At the r2SCAN+rVV10 level, K2PdSb2 (Cmcm) shows an effective mass of holes in the c direction of 0.67 m0, an effective mass of holes in the b direction of 8.2 m0 and a hole mass along the a-axis of 10 m0.